Calculated properties

Q: What does r2SCAN meta-GGA give for LaRe2Si2 (I4/mmm)?
A: The B_0 is 138 GPa.

Task: estimate the r2SCAN+rVV10 result for Ba2LuInSe5 (Cmc21).
Answer: B_0 41 GPa

Task: estimate the r2SCAN meta-GGA result for intermetallic Os2MnGa (#225).
Answer: B_0 271 GPa

Q: What does r2SCAN+rVV10 give for ordered Rb0.5K1.5PtC2 (#164)?
A: The B_0 is 45 GPa.

Experimentally, BeB2 (P6/mmm) has a bulk modulus of 163 GPa (ceramic, contains a small amount of Be2B, sample density 2.25 g/cm3).
Q: What does DFT (PBE) give for beryllium boride (BeB2) (#194)?
A: The B_0 is 221 GPa.

Task: estimate the DFT (PBE) result for V2Mo3C5 (P63/mmc).
Answer: B_0 331 GPa

Task: estimate the r2SCAN meta-GGA result for lithium lead oxide (Li4PbO4) (#63).
Answer: B_0 73 GPa

Task: estimate the DFT (PBE) result for samarium iridium boride (SmIr2B) (#180).
Answer: B_0 184 GPa

Task: estimate the DFT (PBE) result for intermetallic SrMgCu (#62).
Answer: B_0 32 GPa

Q: What does r2SCAN meta-GGA give for chromium nickel boride (CrNiB) (#63)?
A: The B_0 is 205 GPa.

Q: What does r2SCAN+rVV10 give for Tl3AsS3 (#160)?
A: The B_0 is 26 GPa.

Q: What does DFT (PBE) give for Tm2O2S (#164)?
A: The B_0 is 126 GPa.

Q: What does DFT (PBE) give for intermetallic TaPd (#129)?
A: The B_0 is 205 GPa.

Task: estimate the r2SCAN+rVV10 result for Bi13O12Cl15 (#2) (non-spin-polarized).
Answer: B_0 33 GPa

Q: What does r2SCAN meta-GGA give for ordered HfSiSe0.5S0.5 (#129)?
A: The B_0 is 110 GPa.

Task: estimate the r2SCAN+U result for Rb2PaWO6 (I4/mmm).
Answer: B_0 151 GPa

Q: What does r2SCAN meta-GGA give for CaNb2N2 (P63/mmc)?
A: The B_0 is 198 GPa.

Q: What does r2SCAN meta-GGA give for ScPt2Sn (P63/mmc)?
A: The B_0 is 159 GPa.

Q: What does r2SCAN meta-GGA give for gadolinium manganese boride (GdMnB4) (#65)?
A: The B_0 is 191 GPa.

Task: estimate the r2SCAN+rVV10 result for RbTi2O3N (#2).
Answer: B_0 88 GPa

Task: estimate the r2SCAN meta-GGA result for SrMgCoIn4 (P4/mmm).
Answer: B_0 48 GPa

Task: estimate the r2SCAN meta-GGA result for Hf5SnC3S (#160).
Answer: B_0 173 GPa

Experimentally, Ta2N (phase not stated) has a bulk modulus of 360 GPa.
Task: estimate the r2SCAN meta-GGA result for tantalum nitride (Ta2N) (#164).
Answer: B_0 292 GPa

Q: What does r2SCAN meta-GGA give for intermetallic TiNi2Cd (#225)?
A: The B_0 is 161 GPa.